Simulation summary

Q: What does LAK give for a F<sub>i</sub> (q = 0) center in TaSnSe<sub>4</sub> (tantalum tin selenide) (P-3m1, #164) (24-atom simulation cell)?
A: The density of states within about 0.4 eV of the Fermi level is 0.267 states/eV per atom.

Task: estimate the GGA-PBE result for a N<sub>i</sub> (q = 0) center in MoAs (molybdenum arsenide) (P6<sub>3</sub>/mmc, #194) (32-atom simulation cell).
Answer: density of states within about 0.4 eV of the Fermi level 0.465 states/eV per atom

Task: estimate the vdW-DF-C09 result for NbC (niobium carbide) (I4/mmm, #139) (biaxially strained by +1.6% in the (001) plane).
Answer: density of states within about 0.4 eV of the Fermi level 0.378 states/eV per atom

Task: estimate the GGA-PBE result for TiN (titanium nitride).
Answer: density of states within about 0.4 eV of the Fermi level 0.414 states/eV per atom

Task: estimate the GGA-PBEsol result for a N<sub>i</sub> (q = 0) center in CoNi<sub>3</sub>Si<sub>8</sub> (cobalt nickel silicide) (Cmmm, #65) (24-atom simulation cell).
Answer: density of states within about 0.4 eV of the Fermi level 0.197 states/eV per atom

Task: estimate the GGA-PBEsol result for V3Al (Pm-3n) (remark: doubtful).
Answer: density of states within about 0.4 eV of the Fermi level 1.459 states/eV per atom and spin polarisation near the Fermi level -4.73 %

Task: estimate the vdW-DF-C09 result for MAX-phase Ti<sub>2</sub>CGe.
Answer: density of states within about 0.4 eV of the Fermi level 0.423 states/eV per atom

Task: estimate the GGA-PBE result for Ca substituting for Sr in SrPtSi (P213) (25% Ca).
Answer: density of states within about 0.4 eV of the Fermi level 0.274 states/eV per atom

Task: estimate the GGA-PBE result for a Pt<sub>i</sub> (q = 0) center in Pt (R-3m, #166) (+2.4% biaxial strain in the (111) plane, 27-atom supercell).
Answer: density of states within about 0.4 eV of the Fermi level 1.352 states/eV per atom

Task: estimate the GGA-PBE result for a Si<sub>C</sub> (q = 0) center in Si<sub>7</sub>C (P-43m, #215) (32-atom simulation cell).
Answer: density of states within about 0.4 eV of the Fermi level 0.053 states/eV per atom

Task: estimate the rev-vdW-DF2 result for a W<sub>Ti</sub> (q = 0) center in TiWSe<sub>2</sub>Te<sub>2</sub> (P3m1, #156) (24-atom simulation cell) (remark: doubtful: the average over energy may be far from the value at the Fermi level itself, and can even change the other way).
Answer: density of states within about 0.4 eV of the Fermi level 0.459 states/eV per atom

Task: estimate the RPBE result for the Ru-Co-Ni compound RuCo<sub>2</sub>Ni<sub>2</sub> (R-3m, #166).
Answer: density of states within about 0.4 eV of the Fermi level 1.334 states/eV per atom, spin polarisation near the Fermi level -37.77 % and largest spin moment on one atom 1.733 μB

Task: estimate the LDA result for Fe substituting for Co in NiCoO2 (R-3m) (1 in 7).
Answer: density of states within about 0.4 eV of the Fermi level 0.755 states/eV per atom, spin polarisation near the Fermi level -11.98 %, net spin moment of the cell 1.061 μB and largest spin moment on one atom 1.257 μB

Task: estimate the rSCAN result for a neutral B interstitial in MoN (P63/mmc) (32-atom cell).
Answer: density of states within about 0.4 eV of the Fermi level 0.423 states/eV per atom

Task: estimate the GGA-PBEsol result for a Ta<sub>Mo</sub> center in MoAs<sub>2</sub> (molybdenum arsenide) (C2/m, #12) (dopant: Ta, 25%).
Answer: density of states within about 0.4 eV of the Fermi level 0.421 states/eV per atom

Task: estimate the vdW-DF-cx result for β-tin Si (I4<sub>1</sub>/amd, #141).
Answer: density of states within about 0.4 eV of the Fermi level 0.387 states/eV per atom

Q: What does GGA-PBE give for a nanosheet of CrV<sub>3</sub>O<sub>4</sub>Br<sub>4</sub>?
A: The density of states within about 0.4 eV of the Fermi level is 0.628 states/eV per atom, the spin polarisation near the Fermi level is 99.92 % and the largest spin moment on one atom is 2.532 μB.

Q: What does AM05 give for CaF2-type CoSi<sub>2</sub>?
A: The density of states within about 0.4 eV of the Fermi level is 0.350 states/eV per atom.

Task: estimate the GGA-PBEsol result for a Mo<sub>Zr</sub> center in Co<sub>2</sub>ZrSi<sub>2</sub> (cobalt zirconium silicide) (I4/mmm, #139) (1 in every 5 substituted).
Answer: density of states within about 0.4 eV of the Fermi level 0.591 states/eV per atom

Q: What does r²SCAN give for a Pb<sub>i</sub> (q = 0) center in PbSnSi<sub>4</sub>Ge<sub>6</sub> (Pm, #6) (24-atom simulation cell)?
A: The density of states within about 0.4 eV of the Fermi level is 0.185 states/eV per atom.

Task: estimate the r²SCAN result for a V<sub>Co</sub> (q = 0) center in CoNiSi<sub>4</sub> (cobalt nickel silicide) (P4/mmm, #123) (24-atom simulation cell).
Answer: density of states within about 0.4 eV of the Fermi level 0.202 states/eV per atom

Task: estimate the LDA result for the Ti-Ir-Al compound Ti<sub>6</sub>Ir<sub>7</sub>Al<sub>16</sub> (Fm-3m, #225) (remark: doubtful).
Answer: density of states within about 0.4 eV of the Fermi level 0.471 states/eV per atom

Task: estimate the r²SCAN result for an Ag<sub>Pd</sub> center in Th-Pd-Al compound ThPd<sub>4</sub>Al<sub>8</sub> (C2/m, #12) (1 in every 8 substituted).
Answer: density of states within about 0.4 eV of the Fermi level 0.306 states/eV per atom

Task: estimate the r²SCAN result for Zr<sub>2</sub>TiN<sub>3</sub> (zirconium titanium nitride) (Immm, #71).
Answer: density of states within about 0.4 eV of the Fermi level 0.394 states/eV per atom

Q: What does SCAN give for TaNb<sub>5</sub>N<sub>6</sub> (tantalum niobium nitride) (P-6, #174) (remark: doubtful)?
A: The density of states within about 0.4 eV of the Fermi level is 0.131 states/eV per atom.

Task: estimate the GGA-PBE result for a Si<sub>Nb</sub> (q = 0) center in NbSiC<sub>2</sub> (P6<sub>3</sub>mc, #186) (32-atom simulation cell).
Answer: density of states within about 0.4 eV of the Fermi level 0.379 states/eV per atom

Task: estimate the GGA-PBEsol result for MoMnCo2P2 (Pmn21).
Answer: density of states within about 0.4 eV of the Fermi level 0.784 states/eV per atom, spin polarisation near the Fermi level 5.16 % and largest spin moment on one atom 2.589 μB

Task: estimate the LDA result for a Zn<sub>Ir</sub> center in RuIr<sub>2</sub>NiSi<sub>8</sub> (ruthenium iridium nickel silicide) (Cmmm, #65) (1 in every 4 substituted).
Answer: density of states within about 0.4 eV of the Fermi level 0.289 states/eV per atom

Q: What does GGA-PBE give for a Hf<sub>Mo</sub> center (site 2 of 3) in Mo<sub>3</sub>Ti<sub>3</sub>C<sub>4</sub>Si<sub>2</sub> (P3m1, #156) (dopant: Hf, 11.1%)?
A: The density of states within about 0.4 eV of the Fermi level is 0.478 states/eV per atom.

Q: What does LDA give for a v<sub>Zr</sub> (q = 0) center in ZrVN<sub>2</sub> (zirconium vanadium nitride) (P-3m1, #164) (biaxially strained by -4.5% in the (0001) plane (ordered-cell indices), supercell of 36 atoms)?
A: The density of states within about 0.4 eV of the Fermi level is 0.528 states/eV per atom.

Task: estimate the MS2 result for NbWSi<sub>4</sub> (niobium tungsten silicide) (C2/m, #12) (subjected to -3% equibiaxial strain parallel to (001), a {101} plane of the underlying tetragonal lattice).
Answer: density of states within about 0.4 eV of the Fermi level 0.248 states/eV per atom

Task: estimate the TPSS result for an O<sub>C</sub> center (site 2 of 6) in SiC (Pm, #6) (1 in every 12 substituted).
Answer: density of states within about 0.4 eV of the Fermi level 0.095 states/eV per atom